compound; symmetry; system; method; remark; result
SiC (carborundum); P6₃mc, #186; I1 stacking fault on (0001); LDA on r2SCAN geometries; -; electron potential energy discontinuity at the fault, positive if higher on the cation-face side -0.126 eV
gas-phase dissociative ionization e⁻ + ScCl2(OMe) → ScCl(OMe) + Cl⁺ + 2 e⁻; -; -; ωB97M-V//ωB97X-D3(BJ); not checked against measurements; thermochemical threshold Eth(0 K) 18.22 eV
amorphous 4:2:3 indium-gallium-zinc oxide; -; "O atom (of a hydroxyl; neighbours Ga at 2.11 Å (which has 6 O), In at 2.18 Å (6 O), In at 2.51 Å (6 O); H at 1.008 Å; 1.01 Å from the defect) at interstitial H (charge +1; as a hydroxyl; nearest metals Ga at 2.5 Å, In at 2.5 Å, In at 2.6 Å, Ga at 2.7 Å and In at 2.8 Å)"; HSE06 on r2SCAN geometries; "such values missed their lab check; a learned potential made the glass"; "nuclear quadrupole coupling constant C_Q of ¹⁷O -3.33 MHz; electric field gradient asymmetry parameter 0.84"
InGaZnO₄ in the amorphous state; -; "O atom (bonded to 2 In, 1 Ga and 1 Zn; 3.02 Å from the defect) at an O vacancy (charge +2; the missing O was bonded to 1 In, 2 Ga and 1 Zn; nearest metals In at 2.3 Å, Zn at 2.3 Å, Ga at 2.4 Å, Ga at 2.7 Å and Ga at 2.9 Å)"; r²SCAN; "such values missed their lab check; a learned potential made the glass; includes a lasting rearrangement of the glass"; "nuclear quadrupole coupling constant C_Q of ¹⁷O -1.92 MHz; electric field gradient asymmetry parameter 0.77"
isolated neutral Nb–Xe atom pair; -; lowest electronic state found, spin-unrestricted; scalar-relativistic r2SCAN; -; "difference between the numbers of majority- and minority-spin electrons at 0.35 Å 1; difference between the numbers of majority- and minority-spin electrons at 0.4 Å 1; difference between the numbers of majority- and minority-spin electrons at 0.45 Å 3; difference between the numbers of majority- and minority-spin electrons at 0.5 Å 5; difference between the numbers of majority- and minority-spin electrons at 0.6 Å 3; difference between the numbers of majority- and minority-spin electrons at 0.7 Å 1"
diamond cubic elemental silicon; Fd3̄m, #227; Li-Sn pair (Liᵢ–Sn(Si)), charge +1, atom: Si with 3 Si at 2.33 to 2.37 Å, 1 Li at 2.47 Å and 1 Sn at 2.58 Å, 2.5 Å from the defect; HSE06 ΔSCF on r2SCAN geometries; "such values missed their lab check; one k-point can split like atoms by about 0.3 eV; the frozen core may make Si's shifts 10 to 20% too large"; binding-energy shift of the Si 2p photoemission peak from its position in the defect-free material 0.35 eV
the reaction RhH(CO)2* → Rh(CO)2* + H* on Rh(111); -; -; optB88-vdW//rev-vdW-DF2; the same calculation in rev-vdW-DF2 missed its lab check; energy barrier for the surface reaction from the adsorbed initial state 0.19 eV
SiOC(CH₃)(CHC(CH₃)(O))* → acac* + Si* on the Mo(110) surface; -; acac: acetylacetonate; optB88-vdW//rev-vdW-DF2; not checked against measurements; ΔrE for separately adsorbed species -1.09 eV